Within LDA, ZrO2 with the monoclinic P21/c structure, Nd acceptors on 18.8% of the cation sublattice, O-site vacancies (4.69%) providing charge compensation (zero external stress, random alloy modelled by one Zr26Nd6O61 SQS) (remark: not checked against measurements) is found to have a shortest cell edge in the pseudocubic setting of 5.173 angstrom, a length of the middle pseudocubic axis of 5.223 angstrom and a longest pseudocubic lattice parameter of 5.285 angstrom.
Within binary-encounter-Bethe (BEB) theory on Hartree-Fock orbitals with an ωB97M-V threshold, gaseous SnH2(SiH3) (name: dihydrido(silyl)tin) (remark: not checked against measurements) is found to have a rate coefficient for ionization by electron impact (Maxwell–Boltzmann distribution, k_BT_e = 2 eV) of 6.2e-16 m³/s, a rate coefficient for ionization by electron impact (Maxwell–Boltzmann distribution, k_BT_e = 3 eV) of 3.8e-15 m³/s, a rate coefficient for ionization by electron impact (Maxwell–Boltzmann distribution, k_BT_e = 5 eV) of 2e-14 m³/s and a rate coefficient for ionization by electron impact (Maxwell–Boltzmann distribution, k_BT_e = 10 eV) of 8.7e-14 m³/s.